DFT results

CoTi$_2$Sb (space group P2$_1$/m), in the Zr$_2$CoSb lattice by hybrid DFT (HSE06) → density of states within about 0.2 eV of the Fermi level 0.436 states/eV per atom
Ga$_3$PtCd$_3$Ge$_2$ (space group P$\bar{6}$2m), in the Mg$_3$PtGa$_3$Ge$_2$ lattice by DFT (r2SCAN) (remark: doubtful) → density of states within about 0.2 eV of the Fermi level 0.327 states/eV per atom
A15 Nb3Al (space group Pm-3n) by DFT (LDA) → density of states within about 0.2 eV of the Fermi level 1.476 states/eV per atom
Al$_2$Fe$_5$Cr (space group I4/mmm), -1.2% [001] uniaxial strain by MS1 → density of states within about 0.2 eV of the Fermi level 0.402 states/eV per atom, spin polarisation near the Fermi level 76.69 %, largest spin moment on one atom 2.540 μB
Nb$_2$PdS$_6$ (space group C2/m), under biaxial strain of -1.2% in the (010) plane by r2SCAN+D3(BJ) → density of states within about 0.2 eV of the Fermi level 0.132 states/eV per atom, energy relative to the unstrained cell 2.318 meV/atom, mean in-plane stress, positive in tension -1.654 GPa
Nb2MoGe2 (space group P4/mbm) by DFT (r2SCAN) → density of states within about 0.2 eV of the Fermi level 0.583 states/eV per atom, shear modulus (Hill average) 104.1 GPa, Young's modulus (Hill average) 265.7 GPa, elastic constant C11 329.4 GPa, elastic constant C12 148.8 GPa, elastic constant C13 139.1 GPa
NiTaHf$_2$Si$_4$ (space group Pmm2) by DFT-PBEsol → density of states within about 0.2 eV of the Fermi level 0.535 states/eV per atom
MoWNbSe$_6$ (space group Cm) by optB86b-vdW → density of states within about 0.2 eV of the Fermi level 0.422 states/eV per atom
VS$_2$ (space group P4$_2$/mnm), +1.12% shear, axes [001] and [110] by OFR2 → density of states within about 0.2 eV of the Fermi level 0.844 states/eV per atom, energy relative to the unstrained cell 0.467 meV/atom, shear stress 0.807 GPa
Al$_5$Co$_4$Ta (space group P4/mmm), under biaxial strain of +1% in the (001) plane by DFT-PBEsol → density of states within about 0.2 eV of the Fermi level 0.521 states/eV per atom, energy relative to the unstrained cell 2.519 meV/atom, mean in-plane stress, positive in tension 2.991 GPa
SnTa$_2$Se$_4$ (space group Imm2) by DFT-PBEsol → density of states within about 0.2 eV of the Fermi level 0.315 states/eV per atom
VAgS$_2$ (space group P6$_3$/mmc) by WC → density of states within about 0.2 eV of the Fermi level 0.474 states/eV per atom
Nb$_5$Se$_4$ (space group I4/m), +2.25% shear, axes [001] and [100] by hybrid DFT (HSE06) → density of states within about 0.2 eV of the Fermi level 0.404 states/eV per atom
AgPd$_2$La$_2$ (space group Cmmm), under biaxial strain of -1% in the (001) plane by DFT (r2SCAN) → density of states within about 0.2 eV of the Fermi level 0.654 states/eV per atom, energy relative to the unstrained cell 1.918 meV/atom, mean in-plane stress, positive in tension -1.195 GPa
Al$_3$Ru$_4$Ta (space group P4/mmm) by DFT (r2SCAN) → density of states within about 0.2 eV of the Fermi level 0.490 states/eV per atom, shear modulus (Hill average) 126.1 GPa, Young's modulus (Hill average) 321.6 GPa, elastic constant C11 413.4 GPa, elastic constant C12 145.7 GPa, elastic constant C13 152.8 GPa
Al$_4$TiIr$_3$ (space group P2/m) by DFT-PBEsol (remark: doubtful: it relaxed to a cell whose proportions differ from the given one's by over 8%) → density of states within about 0.2 eV of the Fermi level 0.451 states/eV per atom
YNi2Pb (space group P63/mmc) by DFT-PBEsol → density of states within about 0.2 eV of the Fermi level 0.641 states/eV per atom
SnPt$_5$P (space group P4/mmm) by hybrid DFT (HSE06) → density of states within about 0.2 eV of the Fermi level 0.285 states/eV per atom
A15 IrTi$_3$ (space group Pm$\bar{3}$n), uniaxial strain ∥ [001]: +2%, transverse dimensions constant by DFT (LDA) → density of states within about 0.2 eV of the Fermi level 1.366 states/eV per atom, energy relative to the unstrained cell 3.609 meV/atom, uniaxial stress, positive in tension 4.174 GPa
WN$_2$ (space group R$\bar{3}$m) by DFT-PBEsol → density of states within about 0.2 eV of the Fermi level 0.318 states/eV per atom, mean Fermi velocity 5.558 10⁵ m/s, shear modulus (Hill average) 76.79 GPa, Young's modulus (Hill average) 214.2 GPa, elastic constant C11 415.9 GPa, elastic constant C12 301.9 GPa
CoIr$_5$Ta$_2$ (space group Amm2), under biaxial strain of -1% in the (001) plane by DFT (r2SCAN) → density of states within about 0.2 eV of the Fermi level 0.439 states/eV per atom, energy relative to the unstrained cell 6.335 meV/atom, mean in-plane stress, positive in tension -7.013 GPa
Mo$_2$NbSe$_4$Te$_2$ (space group P3m1) by TM → density of states within about 0.2 eV of the Fermi level 0.471 states/eV per atom
InNi$_2$Co$_2$U (space group Imm2) by DFT (r2SCAN) → density of states within about 0.2 eV of the Fermi level 0.732 states/eV per atom
Ti3CrCN (space group Amm2), on the lattice of Ti3MoCN by DFT (r2SCAN) → density of states within about 0.2 eV of the Fermi level 0.423 states/eV per atom, spin polarisation near the Fermi level -14.37 %, largest spin moment on one atom 1.810 μB